| Formula | Case | Functional | Remark | Result |
|---|---|---|---|---|
| TiN(111), with a full layer of O in the places of the next N, and H on one O in three | dichlorobis(cyclopentadienyl)hafnium adsorbed, 0.93 nm² cell | rev-vdW-DF2//r²SCAN+rVV10 | not checked against measurements | energy of molecular adsorption, with negative values meaning bound -0.94 eV |
| decomposition COH* → CO* + H* over Ni-terminated δ-Ni2Si(100), indexed with b < a < c | - | harmonic transition-state theory on rev-vdW-DF2 | this method missed its lab check on barriers | log10 of the forward rate coefficient in s⁻¹ at 200 °C 9.4; log10 of the forward rate coefficient in s⁻¹ at 300 °C 10.0; log10 of the forward rate coefficient in s⁻¹ at 400 °C 10.5; log10 of the site-normalized backward rate constant in s⁻¹ at unit coverages, 300 °C -5.4 |
| a shorted capacitor of polar (Pca21) Hf0.5Zr0.5O2 (111) between Ru(0001) electrodes | 6 cation planes thick, ordered alloy, hcp Ru strained to fit the film, abrupt single-domain model, polarization counted from cubic fluorite, with 1 O removed for each outermost cation at its top interface | TASK on r²SCAN+rVV10 geometries | not checked against measurements; such voltages were far off in lab checks, mostly with the wrong sign | built-in bias Vbi (TE minus BE electron barrier, D = 0) -0.44 V |
| amorphous SiO2 with 4.1 OH/nm² | reaction O-H* + Hf(MeCp)2Me2 → O-Hf(MeCp)2Me* + CH4 (Hf(MeCp)2Me2 = dimethylbis(methylcyclopentadienyl)hafnium), 1.45 nm² of surface per supercell | optB88-vdW//r²SCAN+rVV10 | not checked against measurements; one patch of a glass that a learned potential made; the slab has a lower form | ΔE, separated reactants → adsorbed products -3.02 eV; net reaction energy with reactants and products at infinite separation -2.80 eV; energy cost of desorbing the volatile by-product 0.23 eV |